First-principles data

HSE run on MgPt₂In (P4/mmm) finished: lowest optical phonon frequency at Γ (imaginary shown as negative) = 90.46 cm⁻¹
r²SCAN run on YZr2Ni (P4mm) finished: calculated E_g = 0.00 eV
GGA-PBEsol run on ZnY₂O₄ (Fd-3m) finished: volume per atom = 14.0 Å³ per atom
GGA-PBEsol run on ordered Ga₀.₄Al₀.₆As (Cm), under an applied pressure of 4 GPa finished: longest As–neighbour distance in the first coordination sphere = 2.418 Å, ΔV/V = -4.910 %